Simulation summary

## gas-phase reaction Ba(OMe)2 → Ba(OMe) + OMe
a collision-limit estimate on PBE0-D3(BJ) results
remark: not checked against measurements
log10 of an upper bound on the high-pressure rate constant in s⁻¹ (200 °C): -24.1
log10 of an upper bound on the high-pressure rate constant in s⁻¹ (300 °C): -17.0
log10 of an upper bound on the high-pressure rate constant in s⁻¹ (400 °C): -12.1